Computed values

Within r2SCAN meta-GGA, the Cu_Ni–O_Ni pair (with O off-center) in NiAl in Pm3̄m, #221 (CsCl structure, 108-atom host supercell, relaxed distance 3.30 Å, ideal site distance 4.05 Å, 2 common host neighbors, O with 4 Al and 1 Ni neighbors) is found to have a shortest O-Al interatomic distance of 1.96 Å and an offset Δr(O) from the lattice site of 1.17 Å.